DFT results

## Ni$_{7}$RhPt$_{2}$ [P$\bar{1}$, No. 2]
r2SCAN results
nearest neighbours (Ni–Ni): 2.49 Å
nearest neighbours (Ni–Pt): 2.49 Å
nearest neighbours (Ni–Rh): 2.56 Å

## SrZn$_{3}$Al$_{4}$ [P4/mmm, No. 123]
r2SCAN results
quadrupole coupling size (Al): 2.45 MHz
highest NQR line (Al): 0.733 MHz

## VP$_{4}$ [C2/c, No. 15]
r2SCAN results
field gradient Vzz (V): 1.55 ×10²¹ V/m²
field gradient's asymmetry (V): 0.80
quadrupole coupling size (V): 1.95 MHz
highest NQR line (V): 0.388 MHz

## CaMn$_{2}$O$_{4}$ [Cmcm, No. 63]
r2SCAN+U shifted to the HSE06 gap results
refractive index at long wavelengths: 2.40
electronic permittivity: 5.78
birefringence at long wavelengths: 0.323
birefringence at 589 nm: 1.401
onset of direct absorption at 1 per μm: 1.63 eV
computed onset above band gap: 0.00 eV
observed: CaMn2O4 (marokite, Pbcm): refractive index = 2.1 (single crystal, at 589 nm, least principal value, approximate value)

## RbNiPaSe3 [Cmcm]
r2SCAN with spin–orbit coupling results
valence spin splitting: 0.00 meV
valence spin splitting coefficient α: 0.00 eV Å
conduction spin splitting: 0.00 meV
conduction spin splitting coefficient α: 0.00 eV Å

## Ba$_{5}$Pt$_{2}$O$_{9}$(O$_{2}$) [C2/c, No. 15]
HSE06 results
computed band gap: 1.07 eV

## Sc6AlAs2 [P-62m]
r2SCAN results
mean interband ε2 from 800 to 2500 nm: 21

## Hf2Al3C4 [P63/mmc]
r2SCAN results
daylight through a 10 nm film: 45 %
width of hyperbolic range: 1.08 eV
mean interband ε2 from 800 to 2500 nm: 0.10

## LuCo$_{6}$Ge$_{6}$ [P6/mmm, No. 191]
r2SCAN results
electrons per atom (filled shells, Lu 5d): 2.6
band centre from the Fermi level (filled shells, Lu 5d): -4.13 eV
electrons per atom (filled shells, Lu 4f): 14
band centre from the Fermi level (filled shells, Lu 4f): -5.03 eV
electrons per atom (filled shells, Co 3d): 8.0
band centre from the Fermi level (filled shells, Co 3d): -1.94 eV

## Fe$_{4}$Pt$_{5}$Ga [P4/mmm, No. 123]
r2SCAN results
computed band gap: 0.00 eV

## Ru$_{5}$AuGa$_{6}$ [Immm, No. 71]
r2SCAN results
formation energy: -0.33 eV/atom

## CoBe$_{3}$ [I4/mmm, No. 139]
r2SCAN results
permittivity at 633 nm (ε1): 5.6
permittivity at 633 nm (ε2): 25

## Gd(OH)Se [P2$_{1}$/m, No. 11]
r2SCAN results
electron density of states mass: 6.0 m_e
effective density of conduction states at 300 K: 3.7e+20 per cm³
distance to the next conduction band of its spin: 0.00 eV
hole mass: 0.93 m_e
hole density of states mass: 2.0 m_e
effective density of valence states at 300 K: 7.1e+19 per cm³

## La6AlBi [P4/mmm]
r2SCAN results
formation energy: -0.41 eV/atom

## RbTl(SH)2 [I4/m]
r2SCAN results
distance to the next valence band: 0.05 eV

## Na$_{2}$SrV$_{2}$O$_{7}$ [R32, No. 155]
r2SCAN results
hole mass (in the ab plane): 14 m_e
hole mass (along c): 2.5 m_e

## UCo2Si2 [I4/mmm]
r2SCAN results
bulk modulus: 154 GPa

## TiCuZn$_{2}$ [F$\bar{4}$3m, No. 216]
r2SCAN results
volume: 13.6 Å³/atom

## C4H14CdCl4N2 [P21/c]
r2SCAN+rVV10 results
gap slope with pressure: 39.1 meV/GPa
computed gap slope with log volume: -0.95 eV
computed least direct gap slope with log volume: -1.25 eV
hydrostatic bulk modulus: 24.4 GPa

## GdHO [F-43m]
r2SCAN results
Neel temperature: 3.5 K
mean field temperature: 10 K
Curie Weiss temperature: -34 K
magnon bandwidth: 1.1 meV
fastest magnon speed: 0.43 km/s

## La$_{2}$Ni$_{4}$Ge$_{3}$Si [P$\bar{4}$m2, No. 115]
r2SCAN results
reflectance (450 nm): 39 %
reflectance (550 nm): 47 %
reflectance (633 nm): 44 %
reflectance (650 nm): 46 %

## Hg$_{2}$PO$_{3}$F [Ibam, No. 72]
r2SCAN shifted to the HSE06 gap results
refractive index at 589 nm (along a): 1.83
refractive index at 589 nm (along b): 2.22
refractive index at 589 nm (along c): 1.87

## BaCa$_{2}$Zn$_{3}$ [P4/mmm, No. 123]
r2SCAN results
volume: 27.1 Å³/atom

## Ti$_{4}$PdZn$_{5}$ [P4/mmm, No. 123]
r2SCAN results
states at the Fermi level: 0.39 per eV per atom